Simulation summary

| Crystal | Symmetry | Theory | per-atom electron population of the occupied W(5d) states | Band center ε_5d − EF of occupied W states [eV] | per-atom electron population of the occupied Pd(4d) states | Band center ε_4d − EF of occupied Pd states [eV] |
|---|---|---|---|---|---|---|
| WPd7 | I4/mmm | r2SCAN | 4.6 | -3.69 | 9.2 | -3.10 |